Calculated properties

r2SCAN gives Hf3Ti2NbN6 (Cm) an ω_log (r2SCAN) of 24.5 meV, a λL (clean limit) of 56 nm, an intrinsic coherence length ξ0 from r²SCAN of 35 nm, a superconducting gap variation over the Fermi surface (r2SCAN) of 32 % and a r2SCAN-calculated λ × mean-squared phonon energy of 1016 meV².
r2SCAN predicts that Li₂NiSi (F4̄3m, no. 216) has an ω_log (r2SCAN) of 24.0 meV, a r2SCAN London penetration depth λL in the clean limit of 33 nm, an intrinsic coherence length ξ0 from r²SCAN of 4558 nm, a r2SCAN-calculated λ × mean-squared phonon energy of 334 meV² and a clean-limit depairing current density of 2 MA/cm².
r2SCAN predicts that Sm₃Os (Pnma, no. 62) has an ω_log (r2SCAN) of 7.8 meV, a r2SCAN London penetration depth λL in the clean limit of 118 nm, an intrinsic coherence length ξ0 from r²SCAN of 681 nm and an electron–phonon coupling constant times mean square phonon energy of 41 meV².
r2SCAN gives Hf₃TiNbN₅ (Cm, no. 8) an ω_log (r2SCAN) of 19.9 meV, a r2SCAN London penetration depth λL in the clean limit of 46 nm, an intrinsic coherence length ξ0 from r²SCAN of 53 nm, a superconducting gap variation over the Fermi surface (r2SCAN) of 57 % and a r2SCAN-calculated λ × mean-squared phonon energy of 793 meV².
r2SCAN gives TiMo₂C₂ (P3̄m1, no. 164) an ω_log (r2SCAN) of 31.6 meV, a r2SCAN London penetration depth λL in the clean limit of 52 nm, an intrinsic coherence length ξ0 from r²SCAN of 488 nm, a superconducting gap variation over the Fermi surface (r2SCAN) of 59 %, a r2SCAN-calculated λ × mean-squared phonon energy of 912 meV² and a thermodynamic critical magnetic field at 0 K of 10 mT.
r2SCAN predicts that Ti₄NbCN₄ (I4/mmm, no. 139) has an ω_log (r2SCAN) of 30.8 meV, a r2SCAN London penetration depth λL in the clean limit of 38 nm, an intrinsic coherence length ξ0 from r²SCAN of 32 nm, a superconducting gap variation over the Fermi surface (r2SCAN) of 31 % and a r2SCAN-calculated λ × mean-squared phonon energy of 1340 meV².
r2SCAN predicts that Zr₈N₇ (P4/mmm, no. 123) has an ω_log (r2SCAN) of 27.4 meV, a r2SCAN London penetration depth λL in the clean limit of 52 nm, an intrinsic coherence length ξ0 of 79 nm, a superconducting gap variation over the Fermi surface (r2SCAN) of 42 % and a r2SCAN-calculated λ × mean-squared phonon energy of 892 meV².
r2SCAN predicts that BaAu₂Ge₂ (I4/mmm, no. 139) has an ω_log (r2SCAN) of 6.3 meV, a r2SCAN London penetration depth λL in the clean limit of 50 nm, an intrinsic coherence length ξ0 from r²SCAN of 304 nm, a superconducting gap variation over the Fermi surface (r2SCAN) of 43 % and a r2SCAN-calculated λ × mean-squared phonon energy of 79 meV².